Computed values

GaSeF [Pnnm] was studied in DFT-HSE06, where its high-frequency dielectric constant equals 4.46, its refractive index equals 2.11, its linear birefringence equals 0.452, its R (below Eg) equals 0.128 and its clamped-ion polarisability equals 7.34 Å³ per formula unit.

Ca1 S7 Y4 [Cm, No. 8] was studied in DFT-r2SCAN, where its second-order elastic constant C11 equals 121 GPa, its second-order elastic constant C12 equals 43.1 GPa, its second-order elastic constant C13 equals 54.1 GPa, its second-order elastic constant C22 equals 158 GPa, its second-order elastic constant C23 equals 41.2 GPa and its second-order elastic constant C33 equals 119 GPa.

Holes in SnGeO4 [Cmmm] was studied in HSE06 + SOC, where its (PF/τ)_max (300 K) equals 4.6 ×10¹⁰ W/(m K² s), its (PF/τ)_max (600 K) equals 13 ×10¹⁰ W/(m K² s) and its (PF/τ)_max (900 K) equals 24 ×10¹⁰ W/(m K² s).

Within r²SCAN+rVV10, Ba3 Hf1 S5 [I4/mcm, No. 140] (remark: has imaginary modes; without LO-TO splitting) is found to have a highest Γ-point phonon frequency of 423 cm^-1.

β-niobium subcarbide (T = 600 K) was studied in DFT-r2SCAN, where its frequency at 50% cumulative lattice thermal conductivity equals 128 cm^-1 and its frequency at 90% cumulative lattice thermal conductivity equals 211 cm^-1.

K2AgAuTe2 [P-6m2] (at 300 K) was studied in r²SCAN+rVV10, where its a-axis lattice thermal conductivity of a single 100 nm grain equals 1.0 W/m·K, its intragranular κ_lat along the b axis (grain size 100 nm) equals 1.0 W/m·K and its lattice thermal conductivity along the c axis within a single 100 nm grain equals 0.34 W/m·K.

Within DFT-r2SCAN, Ca1 N2 Sn1 [R-3m, No. 166] is found to have an rms atomic displacement of calcium per Cartesian direction at 0 K of 0.044 Å, an rms atomic displacement of tin per Cartesian direction at 0 K of 0.031 Å and an rms atomic displacement of nitrogen per Cartesian direction at 0 K of 0.053 Å.

Holes in the valence band of Bi1 K1 Mg1 [P4/nmm, No. 129] was studied in HSE06 + SOC, where its Seebeck coefficient (1e+18 cm⁻³ doping, 900 K) equals -35 μV/K, its Seebeck coefficient (1e+19 cm⁻³ doping, 900 K) equals 333 μV/K, its Seebeck coefficient (1e+20 cm⁻³ doping, 900 K) equals 185 μV/K and its Seebeck coefficient (1e+21 cm⁻³ doping, 900 K) equals 83 μV/K.

Ag1 F6 Ir1 Zn1 [P-31c, No. 163] was studied in DFT-r2SCAN, where its rms displacement of F along c at 298 K equals 0.167 Å and its rms displacement of F perpendicular to c at 298 K equals 0.136 Å.

Within r²SCAN+U, MnSnGeO6 [P42nm] is found to have an average on-site force constant of Mn of 440 N/m, an average on-site force constant of Sn of 450 N/m, an average on-site force constant of Ge of 371 N/m and an average on-site force constant of O of 262 N/m.

Within r²SCAN + SOC, CB electrons in ordered Hg0.25Cd0.75O [Pmn21, No. 31] (remark: The undoped crystal's own electrons and holes change the coefficient by 10 μV/K or more up to 10¹⁹ per cm³ at 300 K, up to 10¹⁹ at 600 K and up to 10¹⁹ at 900 K, and the second set's often at heavier doping and lower temperature too. Those values hang on the gap, and on giving electrons and holes the same relaxation time. r2SCAN usually makes a gap too narrow. HSE06 gives these bands a gap of 0.56 eV) is found to have a Seebeck coefficient (1e+18 cm⁻³ doping, 600 K) of -70 μV/K, a Seebeck coefficient (1e+19 cm⁻³ doping, 600 K) of -78 μV/K and a Seebeck coefficient (1e+20 cm⁻³ doping, 600 K) of -59 μV/K.

Within DFT-r2SCAN, Ge1 Na2 O4 Yb1 [I-42m, No. 121] (remark: without LO-TO splitting) is found to have a highest Γ-point phonon frequency of 685 cm^-1.

Within DFT-r2SCAN, alpha-zirconium monosilicide is found to have an average phonon frequency of the Zr atoms of 183 cm^-1 and an average phonon frequency of the Si atoms of 322 cm^-1.

ScTaO4 [Pnc2] (at 300 K) was studied in DFT-r2SCAN, where its a-axis lattice thermal conductivity of a single 100 nm grain equals 5.8 W/m·K, its intragranular κ_lat along the b axis (grain size 100 nm) equals 6.3 W/m·K and its lattice thermal conductivity along the c axis within a single 100 nm grain equals 5.4 W/m·K.

CB electrons in F1 Ga1 O1 [P41212, No. 92] was studied in HSE06 + SOC, where its Seebeck coefficient (1e+18 cm⁻³ doping, 900 K) equals -511 μV/K, its Seebeck coefficient (1e+19 cm⁻³ doping, 900 K) equals -315 μV/K and its Seebeck coefficient (1e+20 cm⁻³ doping, 900 K) equals -137 μV/K.

Within DFT-r2SCAN, O25 Ta9 V1 [I-4, No. 82] (remark: signs depend on the cell's orientation) is found to have an electro-optic coefficient r51 of 0.63 pm/V, an electro-optic coefficient r63 of 0.33 pm/V, an electro-optic coefficient r13 of 0.17 pm/V and an electro-optic coefficient r41 of 0.06 pm/V.